First-principles data

At the DFT (PBE) level, cubic CsKAgSbCl6 (F-43m) shows an electron effective mass m* of 0.36 mₑ.
According to DFT-LDA, a 2D slab of trigonal platinum disulfide (PtS2) (P-3m1) (2-layer stack) has an electron effective mass m* of 0.35 mₑ.
According to DFT-LDA, monoclinic Li4B2O5 (C2/c) has an electron effective mass m* of 0.75 mₑ.
At the DFT-LDA level, NaLaCd4P4 (P2/m) (remark: doubtful) shows an electron effective mass m* of 0.20 mₑ.
According to r2SCAN meta-GGA, SnGe3Si8 (C2) has an electron effective mass m* of 0.28 mₑ.
At the DFT (PBE) level, monoclinic ordered SnSe1.25S0.75 (Cm) shows an electron effective mass m* of 0.41 mₑ.
At the DFT-LDA level, double perovskite Ba2LiReO6 shows an electron effective mass m* of 0.88 mₑ.
At the rev-vdW-DF2 level, a 2D slab of germanane (germanium monohydride) (P-3m1) (2-layer stack) shows an electron effective mass m* of 0.04 mₑ.